First-principles data

zirconium ruthenium silicide ZrRuSi (P-62m) by r2SCAN+rVV10 → energy of formation -1.00 eV/atom
UScC2 (R-3m) by r²SCAN → energy of formation -0.48 eV/atom
Sb$_{2}$TeSe$_{2}$ (R3m) by optB86b-vdW → energy of formation -0.22 eV/atom
lithium silicide LiSi$_{5}$ (P-3m1) by r2SCAN+rVV10 → energy of formation -0.03 eV/atom
Lu-Y-Cu compound Lu$_{7}$Y$_{2}$Cu$_{6}$ (I4/mmm) by r²SCAN → energy of formation -0.20 eV/atom
La4O4TeSe (P4/mmm) by r²SCAN → energy of formation -3.34 eV/atom
cesium rubidium gold chloride Cs$_{4}$RbAu$_{2}$Cl$_{3}$ (P4/mmm) by r2SCAN+rVV10 → energy of formation -1.51 eV/atom
barium strontium oxide Ba$_{2}$SrO$_{3}$ (Immm) by r2SCAN+rVV10 → energy of formation -2.88 eV/atom
cesium silver oxide CsAgO$_{2}$ (Cmcm) by r2SCAN+rVV10 → energy of formation -0.79 eV/atom
Bi3SICl2 (C2/m) by r2SCAN+rVV10 → energy of formation -0.64 eV/atom
CaCu5-type SrPt$_{5}$ by r²SCAN → energy of formation -0.59 eV/atom
lithium nickel molybdenum oxide Li$_{7}$NiMo$_{2}$O$_{10}$ (P-1) by r²SCAN → energy of formation -2.17 eV/atom
ZrRuTe (F-43m) by r2SCAN+rVV10 → energy of formation -0.83 eV/atom
potassium metatitanate (Pna2$_{1}$) by r2SCAN+rVV10 → energy of formation -2.66 eV/atom; vs measured: K2TiO3 (Cmcm): formation enthalpy -1610 kJ/mol, or -2.781 eV/atom
palladium silver gold hydride Pd$_{2}$AgAuH$_{2}$ (Cmmm) by r²SCAN → energy of formation -0.05 eV/atom
yttrium rhodium carbide YRh$_{3}$C (Pm-3m) by r²SCAN → energy of formation -0.54 eV/atom
Sr2Zn2I (R-3m) by r2SCAN+rVV10 → energy of formation -0.80 eV/atom
Sr-Ca-Sn compound Sr$_{3}$CaSn$_{16}$ (Imm2) by r²SCAN → energy of formation -0.29 eV/atom
cesium thallium gallium fluoride Cs$_{2}$TlGaF$_{6}$ (Fm-3m) by r²SCAN → energy of formation -2.84 eV/atom
lanthanum ruthenium germanide LaRu$_{2}$Ge$_{2}$ (I4/mmm) by r²SCAN → energy of formation -0.74 eV/atom
K-Pd-Bi compound KPd$_{3}$Bi$_{4}$ (P-3m1) by r2SCAN+rVV10 → energy of formation -0.31 eV/atom
nickel hydride Ni$_{3}$H$_{5}$ (R-3m) by r²SCAN → energy of formation 0.04 eV/atom
Nb$_{2}$B$_{2}$C (R-3m) by GGA-PBE → energy of formation -0.65 eV/atom
La2ZnO2S2 (P42/nmc) by r²SCAN → energy of formation -2.70 eV/atom
lithium hafnium titanium nitride LiHf$_{2}$TiN$_{4}$ (I-4m2) by r²SCAN → energy of formation -1.75 eV/atom
Hf-Ti-In compound Hf$_{2}$TiIn$_{4}$ (P4/mbm) by r²SCAN → energy of formation -0.12 eV/atom
La$_{2}$CCl (P6$_{3}$/mmc) by r²SCAN → energy of formation -1.26 eV/atom
Li-Au-Sn compound Li$_{2}$Au$_{2}$Sn (R-3m) by GGA-PBEsol → energy of formation -0.47 eV/atom
NaBi (P4/mmm) by r2SCAN+rVV10 → energy of formation -0.39 eV/atom; vs measured: formation enthalpy -15.6 kcal/mol (298 K)
bismuth tin selenide Bi$_{2}$SnSe$_{4}$ (R3m) by r2SCAN+rVV10 → energy of formation -0.42 eV/atom
Tl-Pb-Bi compound TlPb$_{2}$Bi (I4/mmm) by r2SCAN+rVV10 → energy of formation 0.01 eV/atom
Nb$_{3}$SnBP (R3m) by r²SCAN → energy of formation -0.67 eV/atom